Compound	Symmetry	Functional	Formation energy [eV per atom]
Ba₂SbVN₄	P4mm	rev-vdW-DF2	-0.6